Computed values

DFT (PBEsol) run on Ti2Nb, (001) slab, thickness ≈ 13 Å, Ta substituted for the outermost Ti finished: vacuum work function = 3.7 eV
r2SCAN meta-GGA run on (11-20)-oriented BaOsCoO6 surface (P312, no. 149), 5.1 Å slab finished: E_vac − E_CBM = 5.3 eV
HSEsol run on Ni8Ga2Sb (C2/m, no. 12) finished: DOS within ~0.4 eV of EF = 0.495 states/eV per atom
r2SCAN+SOC run on (110)-oriented Ca3Pd2Au surface (P4/mmm, no. 123), 9.9 Å slab (remark: doubtful: it includes the strain energy of another functional's geometry) finished: specific surface energy = 0.7 J/m2
rVV10 run on ThNAt (P4/nmm, no. 129) finished: average electron effective mass = 0.80 m_0
HSE06 hybrid DFT run on CaFe2SiP, (100) film, about 8 Å thick, with Sr for the outermost Ca (remark: doubtful) finished: vacuum work function = 3.3 eV
DFT (PBEsol) run on β-gallium(II) selenide, ruthenium substitutional on gallium, 1 out of 16 (remark: doubtful: it includes the strain energy of another functional's geometry) finished: substitutional energy = 2.9 eV
PET-OMat-S (machine-learned potential) run on In5GaAl2As8 (Pm, no. 6), neutral indium vacancy (site 3 of 5), 32-atom simulation cell, with respect to the elemental phases finished: energy of formation = 3.1 eV
r2SCAN meta-GGA run on (10-10)-oriented PdAg3 surface (P6_3/mmc, no. 194), 9.8 Å slab finished: specific surface energy = 1.0 J/m2
BEEF-vdW run on In5P2AsSb2 (Cm), Se substituting for P, 1 in 6 (remark: doubtful: it includes the strain energy of another functional's geometry) finished: substitutional energy = -0.3 eV
HSE06 hybrid DFT run on (10-10)-oriented Zn2Al7 surface (P-31m, no. 162), 4.2 Å slab finished: computed band gap Eg = 0.0 eV
SCAN+rVV10 run on IrCoGe2 (Fm-3m, no. 225) finished: computed band gap Eg = 0.0 eV
r2SCAN meta-GGA run on PdAg2 (I4/mmm), (001) surface, 17.8 Å film finished: mean NN distance = 2.806 angstrom, film thickness measured between the outermost atomic centers = 15.75 angstrom, shortest interatomic distance d_min = 2.794 angstrom
r2SCAN+rVV10 run on Ca2MgNi4Sb3 (P-4m2, no. 115), neutral interstitial magnesium, supercell of 30 atoms finished: DOS within ~0.4 eV of EF = 0.443 states/eV per atom
DFT (PBEsol) run on (110)-oriented dysprosium monosulfide surface (Fm-3m, no. 225), 7.8 Å slab (remark: not the ground state) finished: mean NN distance = 2.701 angstrom, film thickness measured between the outermost atomic centers = 5.986 angstrom, shortest interatomic distance d_min = 2.643 angstrom
r2SCAN meta-GGA run on Zr4NbNi5Sn5 (R3m) finished: unit cell dimension a = 4.300 angstrom, c-axis lattice parameter = 52.71 angstrom
DFT (PBEsol) run on RbLiTe (P4/nmm, no. 129), neutral tellurium vacancy, 48-atom simulation cell, with respect to the elemental phases finished: energy of formation = 4.0 eV
HSE06 hybrid DFT run on (11-20)-oriented zinc(II) selenide surface (R3m, no. 160), 8.0 Å slab finished: ionization potential = 6.4 eV; vs experiment: ZnSe (F-43m): ionisation energy 6.7 eV (approximate value)
DFT (PBEsol) run on Ti5TaN6 (C2/m), (010) surface, 4.5 Å film finished: computed band gap Eg = 0.0 eV
optB86b-vdW run on LaNiGe3 (I4mm, no. 107), silicon substitutional on germanium (5-fold site), 1 out of 15 (remark: doubtful: it includes the strain energy of another functional's geometry) finished: substitutional energy = 0.0 eV
HSE06 hybrid DFT run on Fe12CoNi3 (Pm-3m, no. 221) finished: net magnetic moment μ = 2.4 μB/atom
BEEF-vdW run on Hf6Nb6SnSi3 (R-3) (remark: doubtful: it includes the strain energy of another functional's geometry) finished: formation energy = -0.3 eV/atom
r2SCAN meta-GGA run on K2CuNiF6 (I4/mmm, no. 139) (remark: doubtful) finished: largest atomic spin magnetic moment = 1.682 μ_B
AM05 run on TaRuRhGa (I-4m2, no. 119) finished: DOS within ~0.2 eV of EF = 0.287 states/eV per atom, Fermi velocity averaged over the Fermi surface = 6.170 10⁵ m/s
OFR2 run on Cr4N (Fdd2) (remark: doubtful: it includes the strain energy of another functional's geometry) finished: formation energy = -0.1 eV/atom
HSE06 hybrid DFT run on delafossite YCuO2 (R-3m, no. 166), phosphorus substitutional on copper, 1 out of 13 finished: unit cell dimension a = 3.527 angstrom, c-axis lattice parameter = 17.12 angstrom, ⟨d⟩ from the doped site to its 2 NNs = 1.867 angstrom, relative change in volume per atom = 0.247 %
DFT (PBEsol) run on ilmenite-type magnesium metagermanate (R-3, no. 148), ruthenium substitutional on germanium, 1 out of 8 finished: net μ_spin per cell = 1.999 μ_B, largest atomic spin magnetic moment = 1.445 μ_B
HLE16 run on BaSrLaFeO6 (F-43m, no. 216) (remark: not the ground state) finished: net magnetic moment μ = 0.3 μB/atom
SevenNet-l3i5 (machine-learned potential) run on Mg3Rh2NiIn3 (P-62m) finished: Voigt–Reuss–Hill shear modulus = 20.73 GPa, Young's modulus E in the Hill approximation = 57.81 GPa, stiffness matrix element C11 = 143.1 GPa, stiffness matrix element C12 = 103.1 GPa, stiffness matrix element C13 = 77.43 GPa, stiffness matrix element C33 = 84.91 GPa
DFT (PBEsol) run on NaCaCrH6 (F-43m, no. 216), neutral calcium vacancy, supercell of 36 atoms finished: net μ_spin per cell = 10 μ_B, largest atomic spin magnetic moment = 1.812 μ_B
rev-vdW-DF2 run on Sb2SeTe2 (C2/m, no. 12) finished: formation energy = -0.2 eV/atom
DFT (PBEsol) run on (010)-oriented ScNbCo2Sb2 surface (Pmn2_1, no. 31), 8.4 Å slab finished: E_vac − E_CBM = 4.3 eV